Calculated properties

tetragonal Al<sub>4</sub>Bi<sub>2</sub>InSb<sub>3</sub> (I-4m2, no. 119) by a photodiode's simulation (drift-diffusion, with HSE06's gap and carriers and r²SCAN's spectrum) → photodiode 3 dB bandwidth 57.23 GHz, bandwidth-efficiency product 57.06 GHz, saturation photocurrent density 14259.0 A/cm², quantum efficiency under 940 nm illumination 100 %
Be2SeS (Pmn21), wavelength: 248, thickness: 2000, diameter: 50, bias: 3, gap: HSE06, bands: semilocal, shift: 0.9 by a photodiode's simulation (drift-diffusion from r²SCAN+rVV10 and HSE06, with an input set by hand) (remark: with an input set by hand) → photodiode 3 dB bandwidth 16.60 GHz, quantum efficiency under 248 nm illumination 2 %, bandwidth-efficiency product 0.32 GHz, saturation photocurrent density 1703.9 A/cm²
rhombohedral C<sub>2</sub>CaCdN<sub>4</sub> (R-3m, no. 166), wavelength: 248, thickness: 2000, diameter: 50, bias: 3, gap: HSE06, bands: semilocal by a photodiode's simulation (drift-diffusion, with HSE06's gap and AMSET on r²SCAN's bands) → photodiode 3 dB bandwidth 1.29 GHz, quantum efficiency under 248 nm illumination 91 %, bandwidth-efficiency product 1.18 GHz, saturation photocurrent density 244.8 A/cm²
rhombohedral AuCoO<sub>2</sub> (R-3m, no. 166), wavelength: 530, thickness: 600, diameter: 10, bias: 0.5, gap: HSE06, bands: semilocal by a photodiode's simulation (drift-diffusion, with HSE06's gap and AMSET on r²SCAN+U's bands) → photodiode 3 dB bandwidth 35.02 GHz, quantum efficiency under 530 nm illumination 100 %, bandwidth-efficiency product 35.02 GHz, saturation photocurrent density 3257.3 A/cm²
tetragonal Bi<sub>12</sub>GeO<sub>20</sub> (I-4, no. 82), wavelength: 248, thickness: 2000, diameter: 50, bias: 3, gap: HSE06, bands: semilocal, permittivity: 40 by a photodiode's simulation (drift-diffusion from r²SCAN and HSE06, with an input set by hand) (remark: with an input set by hand; without piezoelectric scattering) → photodiode 3 dB bandwidth 0.14 GHz, bandwidth-efficiency product 0.14 GHz, saturation photocurrent density 32.5 A/cm²
CaScInO4 (Pnma), wavelength: 193, thickness: 2000, diameter: 80, bias: 5, gap: HSE06, bands: semilocal by a photodiode's simulation (drift-diffusion, with HSE06's gap and AMSET on r²SCAN's bands) → photodiode 3 dB bandwidth 4.33 GHz, quantum efficiency under 193 nm illumination 100 %, bandwidth-efficiency product 4.33 GHz, saturation photocurrent density 569.0 A/cm²
orthorhombic K<sub>2</sub>P<sub>2</sub>Pd (Cmcm, no. 63), wavelength: 630, thickness: 500, diameter: 5, bias: 0, gap: HSE06, bands: semilocal by a photodiode's simulation (drift-diffusion, with HSE06's gap and AMSET on r²SCAN's bands) → photodiode 3 dB bandwidth 1.99 GHz, quantum efficiency under 630 nm illumination 20 %, bandwidth-efficiency product 0.40 GHz, saturation photocurrent density 558.9 A/cm²